Calculated properties

Task: estimate the DFT (r2SCAN) result for Pt3CuB (R3c).
Answer: total magnetic moment per atom 0.00 μ_B/atom

Task: estimate the DFT (r2SCAN) result for cubic BaCl2 (Fm-3m).
Answer: high-frequency relative permittivity 2.80

Q: What does r2SCAN+rVV10 give for tetragonal CsI₂F₃ (#139)?
A: The total magnetic moment per atom is 0.00 μ_B/atom.

Task: estimate the r2SCAN+rVV10, averaged at 300 K result for hexagonal AgBaSb (#194).
Answer: direction-averaged hole mass 0.162 m₀

Q: What does DFT (PBEsol) give for trigonal SnSbTe (#164)?
A: The volume per atom is 31.0 Å^3/atom.

Task: estimate the r2SCAN+rVV10 result for Li2Ti3S6 (R-3).
Answer: volume per atom 16.9 Å^3/atom

Task: estimate the r2SCAN+rVV10 with independent particles and r2SCAN+rVV10's gap result for orthorhombic BeLuCsTe₃ (#63).
Answer: ion-clamped dielectric constant within the independent-particle approximation (IPA) 6.52 and spread in the absorption edge across light polarizations 1.02 eV

Q: What does DFT (r2SCAN) give for monoclinic HfLuRbO₄ (#10)?
A: The total magnetic moment per atom is 0.00 μ_B/atom.

Q: What does r2SCAN, static, by perturbation theory give for monoclinic MoNbCsO₆ (#9)?
A: The static powder SHG coefficient is 8.69 pm/V and the directional maximum of static d_SHG for like polarizations is 12.69 pm/V.

Task: estimate the DFT (r2SCAN) result for tetragonal WPdCu₂Te₄ (#111) (spin polarisation off).
Answer: ρ 7.12 g/cm³ and cohesive energy E_c 3.59 eV atom⁻¹

Q: What does linear response in PBEsol, with spin-orbit coupling give for cubic ordered Ta₀.₅Nb₀.₅ (#221)?
A: The electron-phonon coupling constant λ including spin-orbit coupling is 1.09.

Task: estimate the DFT (r2SCAN) result for hexagonal TaTi₂S₃ (#187).
Answer: calculated band-gap energy 0.00 eV

Q: What does r2SCAN+D3 give for rhombohedral NbAs₂S₂ (#160)?
A: The total magnetic moment per atom is 0.00 μ_B/atom.

Q: What does r2SCAN+rVV10, from the optical spectrum give for orthorhombic In₄Cu₃Sr₈N₅ (#71)?
A: The conduction-electron plasma energy is 2.26 eV.

Task: estimate the DFT (r2SCAN) result for monoclinic Zr₃Th₂Si₄ (#14).
Answer: current spin polarization (I_maj − I_min)/(I_maj + I_min) 0.0 %, minimum plasma frequency over all directions 1.82 eV, largest principal value of the plasma frequency tensor 2.36 eV, resistivity–mean free path product 27.4 10⁻¹⁶ Ω m², best-axis ρλ product 23.1 10⁻¹⁶ Ω m² and resistivity × electron MFP, worst axis 36.9 10⁻¹⁶ Ω m²

Task: estimate the r2SCAN+rVV10 result for triclinic VNbUO₈ (#2).
Answer: total magnetic moment per atom 0.00 μ_B/atom